α-cristobalite SiO2(101) with 4.9 single silanols per nm², gain peak (mostly the O-H stretch of weakly hydrogen-bonded OH bonded to Si; the higher in wavenumber of 2 such) in the infrared difference spectrum (after less before, reacting groups only, field normal to the surface, 20 cm-1 line width) of the step O-SiMe3* + [AlMe2(OiPr)]2 → O-Al2Me3(OiPr)2* + SiMe4 (earlier: SiMe3(NMe2) binds at O-H and loses NMe2 as HNMe2), 1.6 nm² cell; r²SCAN+rVV10 (remark: such values missed their lab check in r2SCAN+rVV10; the product may have lower forms); harmonic wavenumber: 3747 cm-1
cubic Y2O3 in Ia-3, nearest-neighbor H_i–H_i pair, charge 0, C1 symmetry, local vibrational mode: the highest of 6, mainly a stretch of O-H; DFT (r2SCAN) (remark: the structure may be metastable in r2SCAN); harmonic wavenumber: 3414 cm-1; harmonic wavenumber (D in place of H at both of the defect's H): 2486 cm-1; harmonic wavenumber (¹⁸O in place of ¹⁶O at an O 0.98 Å from the defect's H): 3403 cm-1
AlN(10-10) surface with each top-layer Al capped by one NH2 and each top-layer N by one H, band of the twist of NH2 bonded to Al and Hf (mixed with the wag of NH2 bonded to Al and Hf; one mode per cell) at the reacting site before the step N-H* + N-Hf(NH2)3* → (N)2Hf(NH2)2* + NH3 (earlier: HfCl4 binds at N-H and loses Cl as HCl, then NH3 replaces the grafted group's Cl with NH2, releasing HCl (three times)), 0.9 nm² cell; rev-vdW-DF2; harmonic wavenumber: 808 cm-1
corundum (Al2O3), nearest-neighbor C_O–C_O pair, charge 0, C1 symmetry, local vibrational mode: the only one, mainly a stretch of C-C; HSE06 at r²SCAN's lattice (remark: its lab check passed, but had no case like this); harmonic wavenumber: 1233 cm-1
β-Si3N4(0001) with NH2 and NH coverages of 6.0 and 6.0 nm⁻², band of the Mo-N stretch of N bonded to Mo and Si (mixed with the Si-N stretch of N bonded to Mo and Si; twist of NH2 bonded to two Si; one mode per cell) at the reacting site before the step N-MoF5* + N2H4 → N-MoF4(NHNH2)* + HF (earlier: MoF6 binds at N-H and loses F as HF; one surface proton had also moved), 1.5 nm² cell; rev-vdW-DF2 (remark: such values missed their lab check in r2SCAN+rVV10); harmonic wavenumber: 1069 cm-1
rutile SnO2 in P42/mnm, Ga on Sn's site next to interstitial H, charge 0, Cs symmetry, local vibrational mode: the 3rd highest of 4, a bend or wag of H across its bond to O; PBEsol at r²SCAN's lattice; harmonic wavenumber: 883 cm-1
aminated monoclinic HfO2(001) with 3.8 bridging NH2 and 3.8 bridging OH per nm², band of the Hf-N stretch of NH bonded to three Hf (mixed with the bend of NH bonded to three Hf; the higher in wavenumber of 2 such; one mode per cell) at the reacting site after the step N-H* + HfCl4 → N-HfCl3* + HCl, 1.1 nm² cell; rev-vdW-DF2 (remark: such values missed their lab check in r2SCAN+rVV10; the product may have lower forms); harmonic wavenumber: 641 cm-1
otherwise H-terminated Si(110), band of the bend of SiH bonded to three Si (2 modes per cell) beside the reacting site before the step SbH3(g) → SbH2* + H* (at two bonded surface atoms (bare Si and bare Si)), 1.3 nm² cell; DFT (PBEsol); harmonic wavenumber (intensity-weighted mean): 586 cm-1
clean (111) surface of iridium, band of the O-H stretch of weakly hydrogen-bonded OH bonded to two Ir (one mode per cell) at the reacting site after the step H2O → OH* + H* (H2O dissociates at a bond to H), 1.0 nm² cell; DFT (PBEsol) (remark: such values missed their lab check in r2SCAN+rVV10; the product may have lower forms); harmonic wavenumber: 3412 cm-1
rock-salt MgO, O_i defect, charge +1, C2h symmetry, local vibrational mode: the only one, mainly a stretch of O-O; PBEsol at r²SCAN's lattice (remark: its lab check passed, but had no case like this); harmonic wavenumber: 1089 cm-1
α-GaN, nearest-neighbor B_Ga–Li_Ga pair, charge -2, C1 symmetry, local vibrational mode: the highest of 8 found about its light atoms, mainly a stretch of N-B; RPBE at r²SCAN's lattice (remark: further local modes may be missing); harmonic wavenumber: 855 cm-1
a-InGaZnO4 (6.9 OH/nm²), band of the O-H stretch of hydrogen-bonded OH bonded to Mo (one mode per cell) at the reacting site after the step O-MoO2Cl* + H2O → O-MoO2(OH)* + HCl (earlier: MoO2Cl2 binds at O-H and loses Cl as HCl), 1.2 nm² cell; rev-vdW-DF2 (remark: such values missed their lab check in r2SCAN+rVV10; one small patch, and a learned potential made the glass; the product may have lower forms); harmonic wavenumber: 1870 cm-1
CuAu-type In0.5Ga0.5As, nearest-neighbor Si_In–H_i pair, In and Ga in alternate (001) planes (the real alloy is mostly random), charge 0, Cs symmetry, local vibrational mode: the 5th highest of 5; DFT (r2SCAN); harmonic wavenumber: 376 cm-1; harmonic wavenumber (³⁰Si in place of ²⁸Si at the defect's Si): 365 cm-1
bare Mo(110), band of the C-C stretch of CH bonded to two C and Ru (mixed with the bend of CH bonded to two C and Ru; the higher in wavenumber of 2 such; 2 modes per cell) at the reacting site after the step RuCp2 → Ru(C5H5)* + C5H5*, 1.1 nm² cell; r²SCAN+rVV10 (remark: such values missed their lab check in r2SCAN+rVV10; the product may have lower forms); harmonic wavenumber (intensity-weighted mean): 1370 cm-1; harmonic wavenumber with D in place of H: 1337 cm-1
sphalerite-type CdTe, nearest-neighbor As_Te–P_Te pair, charge +2, C1 symmetry, local vibrational mode: the 3rd highest of 5 found about its light atoms; DFT (r2SCAN) (remark: the defect has a further local mode, which wasn't calculated); harmonic wavenumber: 278 cm-1; harmonic wavenumber (64-site cell, one k-point): 280 cm-1
clean (111) surface of copper, band of the antisymmetric Si-C stretch of CH3 bonded to Si (mixed with the rock of CH3 bonded to Si; 2 modes per cell) at the reacting site after the step SiMe3(NMe2) → SiMe3* + NMe2*, 0.9 nm² cell; DFT (PBEsol) (remark: such values missed their lab check in r2SCAN+rVV10; the product may have lower forms); harmonic wavenumber (intensity-weighted mean): 652 cm-1
alpha-SnO in P4/nmm, vacancy of Sn next to interstitial H, charge -1, C1 but nearly Cs symmetry, local vibrational mode: the highest of 3, mainly a stretch of O-H; PBEsol at r²SCAN's lattice; harmonic wavenumber: 3507 cm-1
bare Rh(111), band of the skeletal bend at B bonded to two F and two Rh (mixed with the antisymmetric Rh-B stretch of B bonded to two F and two Rh; the lower in wavenumber of 2 such; one mode per cell) at the reacting site before the step F* + BF2* → BF3 (earlier: BF3 dissociates at its bond to F), 1.0 nm² cell; rev-vdW-DF2 (remark: such values missed their lab check in r2SCAN+rVV10); harmonic wavenumber: 315 cm-1
antiferrodistortive SrTiO3, nearest-neighbor V_O–H_i pair, charge +1, Cs but nearly C2v symmetry, local vibrational mode: the 2nd highest of 3, a bend or wag of H across its bonds to Ti and Ti; RPBE at r²SCAN's lattice (remark: the perfect host has unstable modes in r2SCAN; the H fills the vacancy; may lie within the host's longitudinal optical band); harmonic wavenumber (70-site cell, one k-point): 859 cm-1